Q: What does Boltzmann equation in PET-MAD, on a structure that the potential relaxed and DFT didn't give for Ba$_{2}$(CN$_{2}$)Br$_{2}$ (space group C2/m) (temperature: 300)?
A: The relative weight of the Wigner coherence term in κ$_{lat}$ at 300 K (BTE with an ML interatomic potential) is 15 %, the four-phonon scattering rate normalized to the total rate for heat-carrying phonons at 300 K (BTE with MLP force constants) is 14 % and the MLIP-BTE mean free path Λ$_{50}$ at 50% thermal conductivity accumulation at 300 K is 23.1 nm.

Q: What does Boltzmann equation in PET-OMat, on a structure that the potential relaxed and DFT didn't give for SmHfN$_{2}$Br (space group P3m1) (temperature: 300)?
A: The relative weight of the Wigner coherence term in κ$_{lat}$ at 300 K (BTE with an ML interatomic potential) is 1 %, the four-phonon scattering rate normalized to the total rate for heat-carrying phonons at 300 K (BTE with MLP force constants) is 8 % and the MLIP-BTE mean free path Λ$_{50}$ at 50% thermal conductivity accumulation at 300 K is 26.6 nm.

Task: estimate the Boltzmann equation in PET-OMat, on a structure that the potential relaxed and DFT didn't result for Cs$_{4}$UO$_{5}$ (space group I4/m) (temperature: 300).
Answer: relative weight of the Wigner coherence term in κ$_{lat}$ at 300 K (BTE with an ML interatomic potential) 9 %, four-phonon scattering rate normalized to the total rate for heat-carrying phonons at 300 K (BTE with MLP force constants) 27 % and MLIP-BTE mean free path Λ$_{50}$ at 50% thermal conductivity accumulation at 300 K 5.5 nm

Task: estimate the Boltzmann equation in PET-MAD, on a structure that the potential relaxed and DFT didn't result for tetragonal Cu₂ZnTiS₄ (space group I4̄2m, no. 121) (temperature: 300).
Answer: relative weight of the Wigner coherence term in κ$_{lat}$ at 300 K (BTE with an ML interatomic potential) 3 %, four-phonon scattering rate normalized to the total rate for heat-carrying phonons at 300 K (BTE with MLP force constants) 26 % and MLIP-BTE mean free path Λ$_{50}$ at 50% thermal conductivity accumulation at 300 K 89.3 nm

Q: What does Boltzmann equation in PET-MAD, on a structure that the potential relaxed and DFT didn't give for LaSe2 (space group P21/c) (temperature: 300)?
A: The relative weight of the Wigner coherence term in κ$_{lat}$ at 300 K (BTE with an ML interatomic potential) is 6 %, the four-phonon scattering rate normalized to the total rate for heat-carrying phonons at 300 K (BTE with MLP force constants) is 7 % and the MLIP-BTE mean free path Λ$_{50}$ at 50% thermal conductivity accumulation at 300 K is 16.5 nm.

Q: What does Boltzmann equation in PET-MAD, on a structure that the potential relaxed and DFT didn't give for rhombohedral CsRb₂Li₃Sb₂ (space group No. 166) (temperature: 300)?
A: The relative weight of the Wigner coherence term in κ$_{lat}$ at 300 K (BTE with an ML interatomic potential) is 19 %, the four-phonon scattering rate normalized to the total rate for heat-carrying phonons at 300 K (BTE with MLP force constants) is 16 % and the MLIP-BTE mean free path Λ$_{50}$ at 50% thermal conductivity accumulation at 300 K is 2.3 nm.

Q: What does Boltzmann equation in PET-MAD, on a structure that the potential relaxed and DFT didn't give for Ca$_{2}$CuGa$_{2}$As$_{3}$ (space group P$\bar{6}$m2) (temperature: 300)?
A: The relative weight of the Wigner coherence term in κ$_{lat}$ at 300 K (BTE with an ML interatomic potential) is 2 %, the four-phonon scattering rate normalized to the total rate for heat-carrying phonons at 300 K (BTE with MLP force constants) is 6 % and the MLIP-BTE mean free path Λ$_{50}$ at 50% thermal conductivity accumulation at 300 K is 22.6 nm.

Q: What does Boltzmann equation in PET-MAD, on a structure that the potential relaxed and DFT didn't give for Be$_{2}$PdS$_{3}$ (space group P$\bar{4}$m2) (temperature: 300)?
A: The relative weight of the Wigner coherence term in κ$_{lat}$ at 300 K (BTE with an ML interatomic potential) is 0.0 %, the four-phonon scattering rate normalized to the total rate for heat-carrying phonons at 300 K (BTE with MLP force constants) is 5 % and the MLIP-BTE mean free path Λ$_{50}$ at 50% thermal conductivity accumulation at 300 K is 92.7 nm.

Q: What does Boltzmann equation in PET-MAD, on a structure that the potential relaxed and DFT didn't give for CsAgHg3O4 (space group P2/c) (temperature: 300)?
A: The relative weight of the Wigner coherence term in κ$_{lat}$ at 300 K (BTE with an ML interatomic potential) is 34 %, the four-phonon scattering rate normalized to the total rate for heat-carrying phonons at 300 K (BTE with MLP force constants) is 22 % and the MLIP-BTE mean free path Λ$_{50}$ at 50% thermal conductivity accumulation at 300 K is 2.5 nm.

Task: estimate the Boltzmann equation in PET-MAD, on a structure that the potential relaxed and DFT didn't result for ordered Zr$_{0.5}$Ti$_{0.5}$S$_{2}$ (space group P2/m) (temperature: 300).
Answer: relative weight of the Wigner coherence term in κ$_{lat}$ at 300 K (BTE with an ML interatomic potential) 6 %, four-phonon scattering rate normalized to the total rate for heat-carrying phonons at 300 K (BTE with MLP force constants) 11 % and MLIP-BTE mean free path Λ$_{50}$ at 50% thermal conductivity accumulation at 300 K 35.1 nm

Q: What does Boltzmann equation in PET-MAD, on a structure that the potential relaxed and DFT didn't give for Li$_{2}$GeS$_{3}$ (space group C2/m) (temperature: 300)?
A: The relative weight of the Wigner coherence term in κ$_{lat}$ at 300 K (BTE with an ML interatomic potential) is 8 %, the four-phonon scattering rate normalized to the total rate for heat-carrying phonons at 300 K (BTE with MLP force constants) is 18 % and the MLIP-BTE mean free path Λ$_{50}$ at 50% thermal conductivity accumulation at 300 K is 26.1 nm.

Task: estimate the Boltzmann equation in PET-MAD, on a structure that the potential relaxed and DFT didn't result for LaAuO3 (space group Pnma) (temperature: 300).
Answer: relative weight of the Wigner coherence term in κ$_{lat}$ at 300 K (BTE with an ML interatomic potential) 4 %, four-phonon scattering rate normalized to the total rate for heat-carrying phonons at 300 K (BTE with MLP force constants) 4 % and MLIP-BTE mean free path Λ$_{50}$ at 50% thermal conductivity accumulation at 300 K 20.3 nm

Task: estimate the Boltzmann equation in PET-MAD, on a structure that the potential relaxed and DFT didn't result for LaRhS$_{3}$ (space group Cmcm) (temperature: 300).
Answer: relative weight of the Wigner coherence term in κ$_{lat}$ at 300 K (BTE with an ML interatomic potential) 2 %, four-phonon scattering rate normalized to the total rate for heat-carrying phonons at 300 K (BTE with MLP force constants) 8 % and MLIP-BTE mean free path Λ$_{50}$ at 50% thermal conductivity accumulation at 300 K 46.2 nm

Q: What does Boltzmann equation in PET-MAD, on a structure that the potential relaxed and DFT didn't give for Ba$_{3}$In$_{2}$P$_{4}$ (space group C2/c) (temperature: 300)?
A: The relative weight of the Wigner coherence term in κ$_{lat}$ at 300 K (BTE with an ML interatomic potential) is 9 %, the four-phonon scattering rate normalized to the total rate for heat-carrying phonons at 300 K (BTE with MLP force constants) is 11 % and the MLIP-BTE mean free path Λ$_{50}$ at 50% thermal conductivity accumulation at 300 K is 35.4 nm.

Q: What does Boltzmann equation in PET-MAD, on a structure that the potential relaxed and DFT didn't give for Na3CuSi4 (space group Pmmn) (temperature: 300)?
A: The relative weight of the Wigner coherence term in κ$_{lat}$ at 300 K (BTE with an ML interatomic potential) is 17 %, the four-phonon scattering rate normalized to the total rate for heat-carrying phonons at 300 K (BTE with MLP force constants) is 13 % and the MLIP-BTE mean free path Λ$_{50}$ at 50% thermal conductivity accumulation at 300 K is 6.5 nm.

Task: estimate the Boltzmann equation in PET-MAD, on a structure that the potential relaxed and DFT didn't result for MgAl$_{2}$As$_{2}$S$_{4}$ (space group P$\bar{3}$m1) (temperature: 300).
Answer: relative weight of the Wigner coherence term in κ$_{lat}$ at 300 K (BTE with an ML interatomic potential) 0.0 %, four-phonon scattering rate normalized to the total rate for heat-carrying phonons at 300 K (BTE with MLP force constants) 6 % and MLIP-BTE mean free path Λ$_{50}$ at 50% thermal conductivity accumulation at 300 K 80.6 nm